DFT results

DFT-r2SCAN gives barium metasilicate (space group C2/c) (at a temperature of 600 K) a lattice thermal conductivity (a) of 1.4 W/(m K), a lattice thermal conductivity (b) of 1.3 W/(m K) and a lattice thermal conductivity (c) of 1.6 W/(m K).
DFT-HSE06 predicts that NiGe(BO<sub>3</sub>)<sub>2</sub> (space group R-3) has an electronic permittivity of 3.46, a refractive index of 1.86, a birefringence of 0.101, a reflectance below the gap of 0.090 and an electronic polarisability of 9.23 Å³ per formula unit.